With optB88-vdW//rev-vdW-DF2, we obtain for atomic H adsorbed on Ru(0001) precovered with 1.3 PhEt per nm² (1.59 nm² cell, PhEt: ethylbenzene) (remark: the same calculation in rev-vdW-DF2 missed its lab check on clean surfaces) an E_form (ref. H2(g)) of -0.53 eV.